PBEsol run on PtTe2, sheet, +1% biaxial strain in its plane finished: mean in-plane stress, positive in tension = 0.857 N/m
PBEsol run on SnSeTe, sheet, +3.6% biaxial strain in its plane finished: mean in-plane stress, positive in tension = 1.975 N/m, density of states within about 0.2 eV of the Fermi level = 0.290 states/eV per atom